Simulation summary

r2SCAN gives a (010)-oriented surface of Al₂BAs₃ (Imm2) (17.1 Å film) a specific surface energy of 1.09 J m⁻². MS-PBEl gives NiCsI₃ (P6₃/mmc) (remark: not the ground state) a total magnetic moment per atom of 0.40 Bohr magnetons per atom. PBEsol gives a neutral vacancy on the indium sublattice (next to 1 As and 3 P) in Al₅In₂P₃As₄ (P1) (42-atom cell) an avg. 1NN radial relaxation around the defect (+ outward, − inward) of -0.306 Å and a max. displacement of host atoms of 0.404 Å. HSE06 gives the (100) surface of RbBaBr3 (Pmmn) (4.9 Å film) a computed direct band gap of 5.150 eV. r2SCAN predicts that Pb₃SSe₂ (C2/m) has a G_H of 30.21 GPa, a VRH Young's modulus of 76.28 GPa, a ν (Hill average) of 0.262, a v_L (polycrystal) of 3.450 km/s, a speed of sound (shear waves, polycrystal) of 1.958 km/s and a Debye temperature derived from elastic moduli of 212.2 K. PBEsol predicts that an iron substitutional on molybdenum (next to 1 Mo, 3 Ta and 4 W) in Mo₄W₃Ta₂ (P-3m1) (1 in 16) has a substitution energy of 0.94 eV. HISS predicts that the (11-20) surface of CaBi2O6 (P-31m) (5.5 Å film) has an IP of 9.08 eV. HSE06 gives CuYSTe (P2₁/c) an avg. distance from Y to its 4 NNs of 2.815 Å. HISS gives a (110)-oriented surface of MoTi₂Sb (P4/mmm) (4.8 Å film) a work function φ of 4.34 eV. r2SCAN predicts that the (11-20) surface of EuPdP (P63/mmc) (8.2 Å film) has an electronic DOS in a window of about ±0.2 eV centered on the Fermi energy of 1.434 states/eV per atom, a spin polarization ratio near the Fermi energy of 65.67 % and a max. atomic spin moment m_s of 6.769 Bohr magnetons. HSE06 predicts that a neutral vacancy on the calcium sublattice (next to 4 Ca and 12 Ni) in Ni₈LaCa₃ (R3m) (36-atom cell) has an electronic DOS in a window of about ±0.4 eV centered on the Fermi energy of 0.431 states/eV per atom. HSE06 gives a film with its surfaces parallel to the (001) planes of Sn₂CaTe₃ (about 13 Å thick ({110} on the underlying cubic axes)) an IP of 4.96 eV. rev-vdW-DF2 predicts that a sulfur substitutional on phosphorus in SnPd₇P₂Te₂ (I4/mmm) (12.5% S) has an electronic DOS in a window of about ±0.4 eV centered on the Fermi energy of 0.414 states/eV per atom. r²SCAN+D3(BJ)+SOC gives NaFr₂AsBr₆ (Fm-3m) an average electron effective mass of 0.43 m_0. PBEsol gives an antimony substitutional on phosphorus in Pu₄As₃P (Pm-3m) (1 in 4) a length of lattice vector a of 5.753 Å, a mean dopant-site bond length (CN = 6) of 3.009 Å and a change in average atomic volume of 1.829 %. MACE-MPA-0 (machine-learned potential) predicts that SrInGaO4 (Imma) has an incompressibility of 117 GPa.